Simulation summary

At the DD-PBE0 on HSE06 geometries level, Cd on Si's site in 4H-SiC (space group P63mc) (4H polytype, charge 0, spin 1, on the hexagonal site of Si, about Cs symmetry, nucleus: Si with 4 C at 1.84 to 1.89 Å, 1.84 Å from the atom with the most spin, mean of 2 alike) shows a ∫(ρ↑ − ρ↓) dV over the atom's Voronoi cell of 0.005 electrons.
According to DD-PBE0 on HSE06 geometries, a C atom occupying an O lattice site adjacent to a Mg atom occupying a Hf lattice site (C_O–Mg_Hf) in orthorhombic HfO₂ (space group #29) (charge +1, spin 1/2, on the O site with 3 Hf at a mean 2.10 Å, about C1 symmetry, nucleus: Hf with 7 O at 2.10 to 2.29 Å, 2.99 Å from the atom with the most spin) (remark: the electron may be partly the host's own) has a ∫(ρ↑ − ρ↓) dV over the atom's Voronoi cell of 0.011 electrons.
According to r2SCAN on HSE06 geometries, a Nb atom occupying a Zr lattice site adjacent to a Si atom occupying a Zr lattice site (Nb_Zr–Si_Zr) in baddeleyite (ZrO₂) (charge 0, spin 1/2, about C1 symmetry, nucleus: Si with 4 O at 1.64 to 1.72 Å, part of the defect, 3.8 Å from the atom with the most spin) has a ∫(ρ↑ − ρ↓) dV over the atom's Voronoi cell of 0.001 electrons.
At the DD-PBE0 on HSE06 geometries level, a substitutional As dopant adjacent to a substitutional S dopant (As_Si–S_Si) in Si (charge 0, spin 1/2, about Cs symmetry, nucleus: Si with 1 S at 2.28 Å and 3 Si at 2.33 to 2.36 Å, 3.95 Å from the atom with the most spin) (remark: the cell is far too small for this state) shows a ∫(ρ↑ − ρ↓) dV over the atom's Voronoi cell of 0.075 electrons.
At the DD-PBE0 on HSE06 geometries level, N on O's site next to Ta on Hf's site in HfZrO4 (space group Pc) (polar orthorhombic phase, Hf and Zr in alternate (001) planes, charge -1, spin 1/2, on the O site with 2 Hf and 2 Zr at a mean 2.19 Å, about C1 symmetry, nucleus: Zr with 6 O at 2.07 to 2.28 Å and 1 N at 2.09 Å, 3.42 Å from the atom with the most spin) shows a ∫(ρ↑ − ρ↓) dV over the atom's Voronoi cell of 0.012 electrons.